Simulation summary

formula  symmetry  case  theory  remark  result
AlH3(N(CH3)3) adsorbed on Al-terminated γ-TiAl(110)  -  -  optB88-vdW//rev-vdW-DF2  the same calculation in rev-vdW-DF2 missed its lab check  adsorption energy (negative if bound) -1.82 eV; formation energy (against Al(s), CH4(g), NH3(g) and H2(g)) 0.57 eV
pair of neutral F and Cl atoms in vacuum  -  lowest-lying state found, measured from the free-atom dissociation limit  scalar-relativistic MP2  not checked against measurements  interaction energy (0.8 Å apart) 73.20 eV; interaction energy (0.9 Å apart) 39.48 eV; interaction energy (1 Å apart) 20.50 eV; interaction energy (1.1 Å apart) 9.703 eV; interaction energy (1.2 Å apart) 3.558 eV; interaction energy (1.3 Å apart) 0.125 eV
La7Ni3  P63mc  r2SCAN structure  HSE06 + Boltzmann transport with a constant relaxation time  the same calculation in r2SCAN missed its lab check on Hall coefficients for a constant mean free path  ordinary weak-field Hall coefficient at 295 K (negative if electron-like) (field along a) 6.22 ×10⁻¹⁰ m³/C; ordinary weak-field Hall coefficient at 295 K (negative if electron-like) (field along c) -10.7 ×10⁻¹⁰ m³/C; ordinary weak-field Hall coefficient at 295 K (negative if electron-like) (averaged over directions) 0.590 ×10⁻¹⁰ m³/C
NbAs  No. 109  unsupported (001) film with a thickness of 2.36 nm, made, asymmetric slab of 16 atomic layers, Nb-terminated top surface  RPBE on rescaled r2SCAN geometries  -  largest atomic magnetic moment 1.03 μB; lowest atomic magnetic moment (negative if opposed to the largest) -0.03 μB; net sum of the atomic magnetic moments (per 16-atom cell) 1.05 μB